{"compound": "α-MoTe2", "system": "Li_Mo defect", "method": "DFT-HSE06", "maximum stable charge state [e]": 0.00}